DFT results

We ran hybrid DFT (HSE06) on In3RhIr2Zr3 (No. 189) (on the lattice of Zr3Ir2RhAl3) and found that its average DOS within approximately ±0.2 eV of the Fermi level is 0.386 states/eV per atom. When CuPdZr2 (No. 123) is calculated with WC, the average DOS within approximately ±0.2 eV of the Fermi level is 1.073 states/eV per atom and the mean carrier speed at the Fermi energy is 3.383 10⁵ m/s. We ran r²SCAN+rVV10 on Al2Cu2CoRu (No. 42) and found that its average DOS within approximately ±0.2 eV of the Fermi level is 0.397 states/eV per atom, its spin polarization around the Fermi energy is -31.14 % and its largest single-site spin moment (m_max) is 1.955 Bohr magnetons. We ran SOGGA on Cu4Ni5Ru (No. 123) and found that its volume is 11.0 Å³ per atom. We ran TASK on HfCs2ClBr5 (No. 107) (remark: doubtful) and found that its effective mass of electrons is 2.19 mₑ. We ran DFT (r2SCAN) on ordered LaZn0.25Cd0.5Hg0.25Si (No. 5) and found that its a is 6.203 Å, its lattice parameter b is 15.26 Å, its unit cell dimension c is 6.199 Å, its density ρ is 6.559 g/cc, its mean nearest-neighbour (NN) spacing is 2.759 Å and its β (conventional cell) is 91.12 deg. We ran DFT-PBEsol on LuFe2CoC (P4/mmm) (remark: doubtful: two programs disagree under PBEsol) and found that its average DOS within approximately ±0.2 eV of the Fermi level is 0.950 states/eV per atom. When SO2 (sulfur dioxide) (No. 41) (at 6 GPa) is calculated with rev-vdW-DF2, the theoretical VBM–CBM gap is 1.76 eV. We ran HSE12s on AlPd2Nb (No. 123) and found that its theoretical VBM–CBM gap is 0.00 eV. We ran DFT (r2SCAN) on Pd7NiB4 (No. 8) and found that its volume is 12.4 Å³ per atom. When Bi2SnBa (No. 63) is calculated with DFT (r2SCAN), the theoretical VBM–CBM gap is 0.00 eV. When PbPdI6 (No. 166) is calculated with vdW-DF3-opt1 (remark: doubtful: the average over energy may be far from the value at the Fermi level itself, and can even change the other way), the average DOS within approximately ±0.2 eV of the Fermi level is 0.529 states/eV per atom.